With r²SCAN+rVV10, we obtain for the reaction N-SiH2(NEt2)* + N2H4 → N-SiH2(NHNH2)* + HNEt2 (co-reactant's ligand exchange; following N-H* + SiH2(NEt2)2 → N-SiH2(NEt2)* + HNEt2; the grafted Si is bonded to one NH of the surface) on NH₂/NH-terminated β-Si₃N₄(0001) (6.0 and 6.0 nm⁻², respectively) (in-plane supercell area of 1.50 nm²) (remark: charges from the smooth valence density) a Bader charge QB (reacting Si, TS) of 2.85 e and a Bader charge QB (reacting H, TS) of 0.49 e.